Computed values

CuAl2 (I4/mcm), Pt migration by the vacancy mechanism, starting from Pt on Al's site and a vacancy of Al, whose lowest pair has Pt moved to Cu's site
functional: r2SCAN
local magnetic moment on Pt in the transition state: 0 μ_B
V_rel (saddle point): -7.9 Å3
nearest platinum-aluminum distance at the transition state: 2.48 Å
nearest platinum-copper distance at the transition state: 2.52 Å